With r2SCAN on r2SCAN+rVV10 geometries, we obtain for a surface In atom (bonded to 4 O, and to 2 F of the adsorbate; 1.2 Å below the adsorbate-free surface's top heavy atom) beside reacted ClF3 (split into ClF2O (with O from the slab, on In) and F (on In)) on amorphous InGaZnO4 with 6.9 OH per nm² (coverage 0.86 per nm²) (remark: one small patch, and a learned potential made the glass; the surface is metastable, as it has a lower form; other products may be lower) a Bader charge of In (ground state) of 2.02 e and a Bader charge of In (with the core hole, counting its charge) of 2.49 e. Calculations on Ga on In's site next to a vacancy of In in bixbyite In2O3 (space group Ia-3) (charge -3, on the In site with 6 O at 2.18 Å and the In site with 6 O at 2.13 to 2.23 Å) with r2SCAN meta-GGA yield a Bader charge of In (one atom 4.5 Å from the defect's centre) of 1.94 e.